r2SCAN gives ZrRu2C [R-3m] a magnetic moment of 0.00 μB per atom.

linear response in PBEsol predicts that Pd2AgH2 [P3m1] has an electron-phonon coupling constant of 0.37.

r2SCAN gives CaNiN [P-6m2] a ρ_calc of 3.52 g/cm³ and an energy of cohesion of 4.44 eV atom⁻¹.

r2SCAN gives LuAlCO [R-3m] a formation energy of -1.88 eV atom⁻¹.

HSE06 predicts that Zn3WO6 [R3] has a cell volume per atom of 10.9 Å^3/atom.

r2SCAN gives Lu2TeS2 [Immm] a cell volume per atom of 28.2 Å^3/atom.

r2SCAN+rVV10 predicts that PdPtSe4 [C2/m] has a ρ_calc of 8.40 g/cm³, a formation energy ΔE_cp relative to the most competing phases of 3 meV/atom, an energy of cohesion of 3.94 eV atom⁻¹ and a total density of states (TDOS) at E_F of 0.31 per eV per atom.

PBEsol predicts that BeB2 [R3m] has a magnetic moment of 0.00 μB per atom.

PET-OMAD, anharmonic (SCPH), static frequency at 300 K, on a structure that the potential relaxed and DFT didn't gives Li2CuN [P-3m1] (temperature: 300) a static frequency of the lowest-lying zone-centre optic mode at 300 K by SCPH with a machine-learning interatomic potential of 196 1/cm.

G0W0@r2SCAN predicts that MgIn2Se4 [R-3m] (start: r²SCAN) has a lowest direct E_g^QP (G0W0 from r2SCAN) of 1.74 eV and a lowest direct bandgap relative to the fundamental bandgap (one-shot GW from r2SCAN) of 0.00 eV.

r2SCAN predicts that PbZn19Sn2S19 [P3m1] has a formation energy of -0.88 eV atom⁻¹.

GW (G0W0@r2SCAN) gives CsSb(CO3)F2 [P2_1] a theoretical band gap of 7.22 eV.